| crystal | case | functional | remark | result |
|---|---|---|---|---|
| wurtzite GaN with Gd on 16.7% of the cation sites | (0001) film at -2% biaxial strain, one quasi-random Ga40Gd8N48 cell, single domain | r2SCAN | the same calculation in r2SCAN+rVV10 missed its lab check | effective piezoelectric coefficient d33,f of a clamped film along the film normal 2.21 pm/V |
| polar orthorhombic (Pca21) ZrO2 with La on 6.25% of the cation sites and Ta on 6.25% of the cation sites | (001) film at -2% biaxial strain, one quasi-random Zr28La2Ta2O64 cell, single domain, axis 1 the long one and 3 along the polarization as counted from fluorite | r2SCAN | not checked against measurements | effective piezoelectric coefficient d33,f of a clamped film along the film normal -2.67 pm/V |
| polar orthorhombic ZrO₂ (space group 29) with cation-site Ga at 6.25% and compensating O vacancies on 1.56% of the O sublattice | (111) film at +2% biaxial strain, one quasi-random Zr30Ga2O63 cell, single domain, axis 1 the long one and 3 along the polarization as counted from fluorite | r²SCAN+rVV10 | not checked against measurements | effective piezoelectric coefficient d33,f of a clamped film along the film normal 2.51 pm/V |
| w-AlN:Sc with Sc at 16.7% of cation sites | (0001) film at -3% biaxial strain, one quasi-random Al40Sc8N48 cell, single domain | r2SCAN | not checked against measurements | effective piezoelectric coefficient d33,f of a clamped film along the film normal 3.14 pm/V |
| w-ZnO:Sr with Sr at 33.3% of cation sites | stress-free, one quasi-random Zn32Sr16O48 cell, single domain | LDA | the same calculation in r2SCAN+rVV10 missed its lab check; linear only in small strains | d33,f piezo coefficient of a clamped thin film (c-axis direction) 10.82 pm/V |
| magnesium- and silicon-codoped wurtzite AlN, with 16.7% and 16.7% of cation sites occupied, respectively | (0001) film at 0% biaxial strain, one quasi-random Al32Mg8Si8N48 cell, single domain | PBEsol | the same calculation in r2SCAN+rVV10 missed its lab check | effective piezoelectric coefficient d33,f of a clamped film along the film normal 4.72 pm/V |
| polar orthorhombic HfO₂ (space group 29) with cation-site Er at 6.25% and compensating O vacancies on 1.56% of the O sublattice | (111) film at +2% biaxial strain, one quasi-random Hf30Er2O63 cell, single domain, axis 1 the long one and 3 along the polarization as counted from fluorite | LDA | not checked against measurements | effective piezoelectric coefficient d33,f of a clamped film along the film normal 0.76 pm/V |
| polar orthorhombic ZrO₂ (space group 29) with cation-site Bi at 18.8% and compensating O vacancies on 4.69% of the O sublattice | stress-free, one quasi-random Zr26Bi6O61 cell, single domain, axis 1 the long one and 3 along the polarization as counted from fluorite | LDA | not checked against measurements; a more distorted form of the stress-free polar phase is lower | d33,f piezo coefficient of a clamped thin film (c-axis direction) -4.49 pm/V |
| w-Al₀.₆₇Sc₀.₃₃N:Y with Y at 16.7% of cation sites | (0001) film at +1% biaxial strain, one quasi-random Al24Sc16Y8N48 cell, single domain | PBEsol | the same calculation in r2SCAN+rVV10 missed its lab check | effective piezoelectric coefficient d33,f of a clamped film along the film normal 26.32 pm/V |
| polar orthorhombic Hf₀.₅Zr₀.₅O₂ with Ce substituting for 12.5% of the cations | (001) film at -2% biaxial strain, one quasi-random Hf14Zr14Ce4O64 cell, single domain, axis 1 the long one and 3 along the polarization as counted from fluorite | PBEsol | not checked against measurements | effective piezoelectric coefficient d33,f of a clamped film along the film normal -2.12 pm/V |
| polar orthorhombic (Pca21) Hf0.5Zr0.5O2 with Ga on 6.25% of the cation sites and compensating vacancies on 1.56% of the O sites | (001) film at -2% biaxial strain, one quasi-random Hf15Zr15Ga2O63 cell, single domain, axis 1 the long one and 3 along the polarization as counted from fluorite | PBEsol | not checked against measurements | effective piezoelectric coefficient d33,f of a clamped film along the film normal -0.82 pm/V |
| polar orthorhombic Hf₀.₅Zr₀.₅O₂ (space group 29) with cation-site Sc at 12.5% and compensating O vacancies on 3.12% of the O sublattice | (001) film at -2% biaxial strain, one quasi-random Hf14Zr14Sc4O62 cell, single domain, axis 1 the long one and 3 along the polarization as counted from fluorite | LDA | not checked against measurements; the polar phase is strongly distorted; functionals disagree widely | effective piezoelectric coefficient d33,f of a clamped film along the film normal 1.74 pm/V |
| wurtzite Al0.67Sc0.33N with B on 8.33% of the cation sites | (0001) film at -1% biaxial strain, one quasi-random Al28Sc16B4N48 cell, single domain | r²SCAN+rVV10 | this method missed its lab check | effective piezoelectric coefficient d33,f of a clamped film along the film normal 8.40 pm/V |
| w-Al₀.₆₇Sc₀.₃₃N:Ga with Ga at 8.33% of cation sites | (0001) film at +1% biaxial strain, one quasi-random Al28Sc16Ga4N48 cell, single domain | r2SCAN | the same calculation in r2SCAN+rVV10 missed its lab check | effective piezoelectric coefficient d33,f of a clamped film along the film normal 14.26 pm/V |
| magnesium- and tantalum-codoped wurtzite AlN, with 25% and 12.5% of cation sites occupied, respectively | (0001) film at +2% biaxial strain, one quasi-random Al30Mg12Ta6N48 cell, single domain | r²SCAN+rVV10 | this method missed its lab check | effective piezoelectric coefficient d33,f of a clamped film along the film normal 16.41 pm/V |
| wurtzite GaN with Sc on 50% of the cation sites | (0001) film at -2% biaxial strain, one quasi-random Ga24Sc24N48 cell, single domain | r²SCAN+rVV10 | this method missed its lab check | effective piezoelectric coefficient d33,f of a clamped film along the film normal 8.81 pm/V |